Calculations on LiYPtSn in F-43m with r²SCAN yield an energy offset between the first and second valence bands of 0.29 eV.